First-principles data

HSE06 with r2SCAN's spin-orbit shift gives antimonene on In2Se3-tet a theoretical band gap E_g of the bottom layer of 1.504 eV and a theoretical band gap E_g of the top layer of 1.466 eV.
HSE06 with r2SCAN's spin-orbit shift gives Sb2Te2Se on HfS3 a theoretical band gap E_g of the bottom layer of 1.937 eV and a theoretical band gap E_g of the top layer of 0.762 eV.